Simulation summary

## tetragonal In7 P8 Tl1 (space group P-42m)
r2SCAN+rVV10 results
ρ: 5.07 g/cm³
energy above the convex hull of competing phases: 28 meV atom⁻¹
E_coh: 3.36 eV atom⁻¹

## α-yttrium trialuminide
DFT-r2SCAN results
ρ: 3.58 g/cm³
energy above the convex hull of competing phases: -27 meV atom⁻¹
N(E_F): 0.33 per eV per atom
measured: YAl3 (hexagonal, high-temperature): density 3.6 g/cm³

## monoclinic As4 Ge1 Li1 Si3 (space group P2/m)
r2SCAN+rVV10 results
ρ: 3.74 g/cm³
energy above the convex hull of competing phases: 26 meV atom⁻¹
E_coh: 3.79 eV atom⁻¹

## monoclinic Al3 Ga5 O14 Pd1 (space group Cm)
DFT-r2SCAN results
ρ: 5.28 g/cm³
energy above the convex hull of competing phases: 10 meV atom⁻¹
E_coh: 5.25 eV atom⁻¹

## rhombohedral Ga2 Mg1 Te4 (space group R3)
DFT-r2SCAN results
ρ: 4.61 g/cm³
E_coh: 2.94 eV atom⁻¹

## rhombohedral magnesium hydroxide fluoride (Mg(OH)F) (space group R-3m)
r2SCAN+rVV10 results
ρ: 2.80 g/cm³
E_coh: 4.56 eV atom⁻¹
measured: Mg(OH)F (phase not stated): density 2.743 g/cm³ (X-ray density, X-ray cell volume)

## trigonal Cd1 Ge11 Te12 (space group P3m1)
r2SCAN+D4 results
ρ: 6.02 g/cm³
energy above the convex hull of competing phases: 35 meV atom⁻¹

## MnNi (space group Pnma)
DFT-r2SCAN results
ρ: 7.91 g/cm³
energy above the convex hull of competing phases: 88 meV atom⁻¹
E_coh: 4.14 eV atom⁻¹
N(E_F): 0.41 per eV per atom

## Ni20GaGe2B6N (space group I4mm), no spin
DFT-r2SCAN results
ρ: 8.36 g/cm³
E_coh: 5.06 eV atom⁻¹
N(E_F): 0.587 per eV per atom

## monoclinic La1 O6 Sb1 Ti1 (space group P2/m)
DFT-r2SCAN results
ρ: 5.47 g/cm³
energy above the convex hull of competing phases: -20 meV atom⁻¹
E_coh: 5.98 eV atom⁻¹

## trigonal Hf2 Te3 (space group P3m1)
r2SCAN+D4 results
ρ: 8.96 g/cm³
energy above the convex hull of competing phases: 100 meV atom⁻¹
N(E_F): 0.69 per eV per atom

## trigonal Ba2 Ni1 O6 Ti1 (space group P-3m1)
r2SCAN+U results
ρ: 5.66 g/cm³
energy above the convex hull of competing phases: 69 meV atom⁻¹

## CsNaSr6Nb16O32 (space group Pm)
DFT-r2SCAN results
ρ: 5.81 g/cm³
energy above the convex hull of competing phases: 20 meV atom⁻¹
E_coh: 6.49 eV atom⁻¹

## SiSe2 (space group P-3m1)
optB86b-vdW results
ρ: 4.74 g/cm³
energy above the convex hull of competing phases: 63 meV atom⁻¹
measured: SiSe2 (Ibam): density 3.65 g/cm³

## orthorhombic Ge2 La1 Th1 (space group Cmcm)
DFT-r2SCAN results
ρ: 7.61 g/cm³
energy above the convex hull of competing phases: 45 meV atom⁻¹
E_coh: 5.29 eV atom⁻¹
N(E_F): 0.43 per eV per atom

## tetragonal Be1 Li2 Pd2 (space group I4/mmm)
DFT-r2SCAN results
ρ: 5.84 g/cm³
energy above the convex hull of competing phases: 20 meV atom⁻¹
E_coh: 3.47 eV atom⁻¹
N(E_F): 0.24 per eV per atom

## trigonal C8 Sn1 Ti7 Tl1 V2 (space group P3m1)
DFT-r2SCAN results
ρ: 6.45 g/cm³
E_coh: 6.47 eV atom⁻¹
N(E_F): 0.261 per eV per atom

## orthorhombic Cl5 Cs3 Cu2 (space group Pnma)
r2SCAN+rVV10 results
ρ: 3.81 g/cm³
energy above the convex hull of competing phases: 9 meV atom⁻¹
E_coh: 3.39 eV atom⁻¹

## tetragonal Mo1 Si1 Tb1 (space group P4/nmm)
DFT-r2SCAN results
ρ: 8.03 g/cm³
energy above the convex hull of competing phases: 34 meV atom⁻¹
N(E_F): 0.51 per eV per atom

## orthorhombic Mg15 S12 Se2 Te1 (space group Imm2)
DFT-r2SCAN results
ρ: 3.09 g/cm³
energy above the convex hull of competing phases: 33 meV atom⁻¹
E_coh: 3.86 eV atom⁻¹

## cubic Be1 Co1 (space group Pm-3m)
DFT-r2SCAN results
ρ: 6.62 g/cm³
energy above the convex hull of competing phases: 4 meV atom⁻¹
E_coh: 4.44 eV atom⁻¹
N(E_F): 0.85 per eV per atom
measured: density 6.307 g/cm³ (X-ray density)

## Cu3Sb2Te3 (space group Pmmn)
DFT-r2SCAN results
ρ: 6.18 g/cm³
energy above the convex hull of competing phases: 0 meV atom⁻¹
E_coh: 3.03 eV atom⁻¹
N(E_F): 0.28 per eV per atom

## trigonal C2 Cl1 Sc3 (space group P-3m1)
r2SCAN+rVV10 results
ρ: 3.62 g/cm³
energy above the convex hull of competing phases: -62 meV atom⁻¹
E_coh: 6.14 eV atom⁻¹

## orthorhombic As1 Ga2 In1 Se3 (space group Pmm2)
r2SCAN+rVV10 results
ρ: 5.19 g/cm³
energy above the convex hull of competing phases: 47 meV atom⁻¹
E_coh: 3.41 eV atom⁻¹

## monoclinic B3 Na1 O7 Si1 (space group P21)
r2SCAN+rVV10 results
ρ: 2.98 g/cm³
E_coh: 6.38 eV atom⁻¹

## Rh2As (space group Fm-3m)
DFT-r2SCAN results
ρ: 10.11 g/cm³
energy above the convex hull of competing phases: -120 meV atom⁻¹
E_coh: 5.10 eV atom⁻¹
N(E_F): 0.34 per eV per atom

## triclinic Bi6 O20 P4 Sr1 (space group P-1)
DFT-r2SCAN results
ρ: 6.96 g/cm³
energy above the convex hull of competing phases: -31 meV atom⁻¹
E_coh: 4.87 eV atom⁻¹

## tetragonal Ag8 Ca3 O48 Pt1 V16 (space group P4)
r2SCANh results
ρ: 4.27 g/cm³
energy above the convex hull of competing phases: 13 meV atom⁻¹

## tetragonal Co2 Fe1 Ni1 (space group P4/mmm)
DFT-r2SCAN results
ρ: 8.81 g/cm³
energy above the convex hull of competing phases: 66 meV atom⁻¹
E_coh: 4.75 eV atom⁻¹
N(E_F): 0.71 per eV per atom

## cubic potassium auride (KAu) (space group Pm-3m)
r2SCAN+rVV10 results
ρ: 6.84 g/cm³
E_coh: 2.60 eV atom⁻¹
N(E_F): 0.03 per eV per atom

## monoclinic Cu47 Ge6 Ni1 (space group Pm)
DFT-PBEsol results
ρ: 9.12 g/cm³
energy above the convex hull of competing phases: 25 meV atom⁻¹
N(E_F): 0.30 per eV per atom

## cubic Pt12 Y1 Zn3 (space group Im-3m)
DFT-r2SCAN results
ρ: 17.69 g/cm³
energy above the convex hull of competing phases: 8 meV atom⁻¹
E_coh: 5.32 eV atom⁻¹
N(E_F): 0.75 per eV per atom